Computed values

amorphous In-Ga-O with In:Ga = 2:1, In atom (bonded to 5 O; 2.90 Å from the defect) at interstitial H (charge -1; as a hydroxyl; nearest metals Ga at 2.5 Å, In at 2.5 Å, In at 2.9 Å, In at 2.9 Å and Ga at 2.9 Å) by HSE06 on r²SCAN geometries (remark: such values missed their lab check, which had only other elements; a learned potential made the glass; metals trap two of the electrons, and in HSE06 such forms are almost never as stable as charge +1; includes a lasting rearrangement of the glass) -> quadrupole coupling C_Q of ¹¹⁵In -156 MHz
clean W(110) surface, one impact of a neutral 50 eV Ar atom, target at 0 K, bombarded at 75° to the normal, line of incidence 1.79 and 1.24 Å from two W atoms in the top surface plane, depth zero at the highest host atom, negative on the vacuum side by r²SCAN molecular dynamics (remark: one trajectory, not a mean) -> gain in potential energy (at 25.9 fs) 0.04 eV, gain in potential energy (at 30.1 fs) 0.13 eV, gain in potential energy (at 64 fs) 3.08 eV, gain in potential energy (at 94 fs) 1.48 eV, gain in potential energy (at 127.9 fs) 0.47 eV, gain in potential energy (at 161.6 fs) 0.33 eV
bare Pt(111) surface, ordered monolayer of the phosphonic acid C12H11O3P (R-PO(OH)2 → RPO3H* + ½ H2, R = biphenyl-4-yl), 1-molecule cell, 3.75 molecules/nm² by r²SCAN+rVV10 on rev-vdW-DF2 geometries (remark: this kind of calculation missed its lab check; such changes were mostly too negative) -> change in work function on coating -2.01 eV
GaN (gallium nitride), complex of a vacancy on the gallium sublattice and an oxygen substitutional on nitrogen (VGa–ON), M_tot = 1 μ_B at q = +1, M_tot = 2 μ_B at q = 0 by HISS (remark: the spin is unsure; may be a broken-symmetry spin state; this method missed its lab check) -> transition level above valence band (+1/0) 1.35 eV, transition level below conduction band (+1/0) 2.71 eV
CH₃CH₂OH* → CH₃CHOH* + H* on Rh(111) precovered with 3.0 CH₂CHCH₂/nm², lateral cell area: 1.01 nm² by r²SCAN+rVV10//rev-vdW-DF2 (remark: the same calculation in rev-vdW-DF2 missed its lab check on clean surfaces' barriers; the slab's lower magnetic state isn't used) -> activation barrier from the adsorbed reactant 0.67 eV, reverse activation barrier from the separately adsorbed products 0.61 eV
otherwise H-covered Si(110), band of the Si-H stretch of SiH bonded to three Si (4 modes per cell) at the reacting site after the step GeCl4(g) → GeCl3* + Cl* (at two bonded surface atoms (bare Si and bare Si)), 1.3 nm² cell by GGA-PBEsol (remark: the product may have lower forms) -> mean length of the stretching bonds 1.503 Å
clean Ge(111)-2x2, adatom model, neutral Pb atom on Ge's site, lateral cell area of 1.66 nm² by HSE06-D3(BJ)//r²SCAN+rVV10 (remark: r2SCAN+rVV10 missed its lab check) -> segregation energy from the sixth atomic layer to an adatom's place (negative if favourable) -1.25 eV, segregation energy from the sixth atomic layer to the top atomic layer (a site that bears an adatom) (negative if favourable) -0.58 eV, segregation energy from the sixth atomic layer to the top atomic layer (a threefold site) (negative if favourable) -0.82 eV, segregation energy from the sixth atomic layer to the second atomic layer (negative if favourable) -0.41 eV, segregation energy from the sixth atomic layer to the third atomic layer (negative if favourable) -0.21 eV
Al₃Ti (titanium trialuminide) (I4/mmm, tetragonal), freestanding 3.21 nm thick membrane with (001) surface orientation, made, D0₂₂ structure, 15 atomic layers, Al-terminated on both faces, 300 K, current along [010] by r2SCAN meta-GGA (remark: not checked against measurements) -> ballistic conductance per width (Fermi level shifted by -0.2 eV) 20.0 G₀/nm, ballistic conductance per width (Fermi level shifted by -0.1 eV) 17.6 G₀/nm, ballistic conductance per width (Fermi level shifted by +0.1 eV) 15.9 G₀/nm, ballistic conductance per width (Fermi level shifted by +0.2 eV) 15.7 G₀/nm
amorphous mixed oxide of indium, gallium and zinc in the atomic proportions 2:1:2, O atom (bonded to 1 In, 1 Ga and 1 Zn; to 2 In and 2 Zn without the defect; 2.87 Å from the defect) at interstitial H (charge -1; as a hydroxyl; nearest metals Zn at 2.6 Å, Zn at 2.7 Å, In at 2.7 Å, Ga at 3.0 Å and Zn at 3.2 Å) by r2SCAN meta-GGA (remark: not checked against measurements; a learned potential made the glass; it may ionize in a larger cell; metals trap two of the electrons, and in HSE06 such forms are almost never as stable as charge +1; includes a lasting rearrangement of the glass; without the cell's charged background, about 0.2 eV higher per unit of positive charge; with the core hole its sign may differ) -> initial-state O 1s binding-energy shift (relative to its element's mean in the defect-free film) -0.55 eV, initial-state O 1s binding-energy shift (relative to the same atom without the defect) -0.25 eV
amorphous Ga-Zn oxide (Ga:Zn = 1:1), O atom (neighbours Ga at 1.82 Å (which has 4 O), Zn at 1.91 Å (4 O), Zn at 1.98 Å (4 O); 3.44 Å from the defect) at an O vacancy holding two H (charge 0; as two H on metals; the missing O was bonded to 2 Ga and 1 Zn; nearest metals Ga at 1.8 Å, Ga at 1.9 Å, Zn at 2.4 Å, Zn at 2.6 Å and Ga at 3.4 Å) by LAK ΔSCF on r²SCAN geometries (remark: not checked against measurements; a learned potential made the glass; includes a lasting rearrangement of the glass) -> core-level O 1s binding-energy shift (relative to its element's mean in the defect-free film) -0.48 eV
CH₃CH₂OH* → CH₃CHOH* + H* on Mo(110) precovered with 2.7 CH₂CHCH₂/nm², lateral cell area: 1.12 nm² by rev-vdW-DF2 (remark: this method missed its lab check on clean surfaces' barriers) -> activation barrier from the adsorbed reactant 0.67 eV, reverse activation barrier from the separately adsorbed products 0.98 eV, energy of the transition state less that on the clean surface, both relative to the gas 0.27 eV
2×1-reconstructed Ge(100) with OH and H sharing each dimer and no alternation of the OH side along the row, reaction O-H* + AlMe3 → O-AlMe2* + CH4 (first ligand exchange), lateral cell area of 1.28 nm² by ωB97M-V//r²SCAN+rVV10 with a CCSD(T) cluster correction (remark: r2SCAN+rVV10 missed its lab check on barriers) -> activation barrier (from the adsorbed state) 1.00 eV, transition-state energy (relative to the separated reactants) -0.50 eV, reverse barrier (from the adsorbed products) 2.24 eV
amorphous InGaZnO4, metal with the most spin at an O vacancy holding one H (charge 0; with one electron trapped on metals) by LAK on r²SCAN geometries (remark: not checked against measurements; a learned potential made the glass; the isotropic part lacks core polarization; such forms are almost never the stable ones; most sites may ionize in a larger cell; some sites aren't minima in HSE06; some sites have a separate and much higher structure than the next lower charge's) -> isotropic ⁶⁹Ga hyperfine coupling (mean over 9 sites where that is Ga) 2609 MHz, isotropic ⁶⁹Ga hyperfine coupling (lowest of 9 sites where that is Ga) 895 MHz, isotropic ⁶⁹Ga hyperfine coupling (highest of 9 sites where that is Ga) 3748 MHz, scatter (1σ) of the isotropic ⁶⁹Ga hyperfine coupling (over 9 sites where that is Ga) 882 MHz
EtOH adsorbed on bare GaSb(110), coverage 0.63 per nm², intact by HSE06-D3//r²SCAN+rVV10 (remark: the same calculation in r2SCAN+rVV10 missed its lab check) -> adsorption energy (negative if bound) -0.98 eV
monolayer HfSSe on monolayer GaSe, Se-Hf-S from the bottom, in AbbA AcB stacking, site order bottom to top, uppercase = anion, coherently strained layers by DFT-LDA (remark: not checked against measurements) -> energy relative to AbbA BaC stacking 52.05 meV per unit cell, interlayer spacing between the facing atomic planes 3.662 Å, electrostatic potential step (vacuum above minus below) -73.9 mV
HBr-adsorbed anatase TiO₂(001) (5.5 HBr/nm², initially bare), A = 1.28 nm² per surface cell by r²SCAN+rVV10 (remark: a rebuilt layer, which a real surface needn't reach; the starting surface has a lower form) -> mean Bader charge before the modification (lifted surface O bonded to 2 H of the added atoms) -1.10 e, mean Bader charge after the modification (lifted surface O bonded to 2 H of the added atoms) -1.23 e, mean length of the intact back bonds to Ti before the modification (lifted surface O bonded to 2 H of the added atoms) 1.969 Å, mean length of the intact back bonds to Ti after the modification (lifted surface O bonded to 2 H of the added atoms) 2.078 Å